Simulation summary

molybdenum disilicide (MoSi2) (#139), C11b phase, under uniaxial compressive stress along [100] / r²SCAN (remark: not checked against measurements; in r2SCAN an instability sets in before the peak) / ideal compressive strength σ_c (first local maximum in true stress): 57.1 GPa / nominal compressive strain at the stress maximum: 15.1 % / ratio of theoretical strength to Young's modulus (σ_th/E): 0.149
AlN (P63mc), wurtzite structure, in compression along [0001], other stresses relaxed / PBEsol (remark: not checked against measurements) / ideal compressive strength σ_c (first local maximum in true stress): 15.4 GPa / nominal compressive strain at the stress maximum: 8 %
ruthenium aluminide (RuAl) (#221), [110] compression with full transverse and shear relaxation / r²SCAN (remark: not checked against measurements; run without spin, though a magnetic state lies lower at the highest stress; in r2SCAN an instability sets in before the peak) / ideal compressive strength σ_c (first local maximum in true stress): 37.5 GPa / nominal compressive strain at the stress maximum: 14 % / ratio of theoretical strength to Young's modulus (σ_th/E): 0.123
cobalt (Co) (#194), [10-10] compression with full transverse and shear relaxation / PBEsol (remark: not checked against measurements; the functionals may not fail in the same way) / ideal compressive strength σ_c (first local maximum in true stress): 24.0 GPa / nominal compressive strain at the stress maximum: 8.4 % / ratio of theoretical strength to Young's modulus (σ_th/E): 0.075
carbon (C) (#227), [110] compression with full transverse and shear relaxation / r²SCAN (remark: not checked against measurements) / ideal compressive strength σ_c (first local maximum in true stress): 489.6 GPa / nominal compressive strain at the stress maximum: 22.8 % / ratio of theoretical strength to Young's modulus (σ_th/E): 0.409
ruthenium metal (Ru) (#194), [2-1-10] compression with full transverse and shear relaxation / RPBE (remark: not checked against measurements; in r2SCAN an instability sets in before the peak) / ideal compressive strength σ_c (first local maximum in true stress): 110.7 GPa / nominal compressive strain at the stress maximum: 15.3 %
molybdenum (Mo) (#229), [100] compression with full transverse and shear relaxation / RPBE (remark: not checked against measurements) / ideal compressive strength σ_c (first local maximum in true stress): 36.7 GPa / nominal compressive strain at the stress maximum: 10.7 %
Si (Fd-3m), in compression along [110], other stresses relaxed / RPBE (remark: not checked against measurements) / ideal compressive strength σ_c (first local maximum in true stress): 21.5 GPa / nominal compressive strain at the stress maximum: 14 %